Calculations on a bilayer of GaSe-type Ga2SeTe (Se-Ga-Ga-Te from the bottom) on SnSe2 with its upper layer shifted 5/6 of the cell's long diagonal from AbC CaaC stacking (planes lettered upward from the bottom, anions in caps, common lattice by strain, AbC AbbA at slide fraction 1/3) with r²SCAN+rVV10 (remark: not checked against measurements) yield an energy relative to AbC AbbA stacking of 54.09 meV per unit cell, a vdW gap d$_{vdW}$ (atomic plane to atomic plane) of 3.615 Å and a dipole potential step (upper vacuum relative to lower vacuum) of 400.2 mV.